Calculated properties

Calculations on W₃P (tungsten phosphide) (space group I4̄2m, #121) with r2SCAN yield an energy of formation of -0.11 eV per atom.